{"formula": "pristine (100) surface of TiN", "case": "reaction [C4H7O2]* + MoO2Cl2 → Cl* + [C4H7O2]MoO2Cl* at a full inhibitor layer of butanoic acid (bound by nPrCOOH → C4H7O2* + ½ H2; 5.6 per nm²), 1.78 nm² cell, gas at 10 Pa", "xc": "transition-state theory on r2SCAN+rVV10", "remark": "not checked against measurements; from a constrained structure, not a true saddle; in the adsorbed product the ligand only bridges to the surface; the constraint may raise the top; with estimated vibrations", "log10 kr (reverse reaction, kr in s⁻¹) at 400 °C": 7.9}
{"formula": "bare (110) face of molybdenum", "case": "reaction [O]* + Mo(cht)(CO)3 → [O]Mo(cht)(CO)2* + CO (Mo(cht)(CO)3 = tricarbonyl(cycloheptatriene)molybdenum) at a full inhibitor layer of acetic acid (bound by AcOH → C2H3O* + O* + ½ H2; 3.9 per nm²), 1.54 nm² cell, gas at 10 Pa", "xc": "transition-state theory on optB88-vdW//r2SCAN+rVV10", "remark": "not checked against measurements; a spectator ligand has slipped on or left its metal; from a constrained structure, not a true saddle; with estimated vibrations", "log10 kr (reverse reaction, kr in s⁻¹) at 250 °C": 7.9}
{"formula": "bare (110) face of tungsten", "case": "reaction CH3O3S* → CH3O2S* + O* at a full inhibitor layer of methanesulfonic acid (bound by MeSO3H → CH3SO3* + ½ H2; 6.1 per nm²), 1.48 nm² cell", "xc": "transition-state theory on r2SCAN+rVV10", "remark": "this method missed its lab check on layers' densities and losses; the products may lie far above their lowest places; with estimated vibrations", "log10 kr (reverse reaction, kr in s⁻¹) at 250 °C": -10.8}
{"formula": "bare (0001) face of ruthenium", "case": "reaction Rh(acac)3 → C15H20O6Rh* + H* (by C-H scission; Rh(acac)3 = tris(acetylacetonato)rhodium), 1.57 nm² cell, gas at 10 Pa", "xc": "transition-state theory on r2SCAN+rVV10", "remark": "this method missed its lab check on sticking probabilities; with estimated vibrations", "log10 kr (reverse reaction, kr in s⁻¹) at 250 °C": 4.6, "log10 of the reaction probability at 250 °C": 0.0}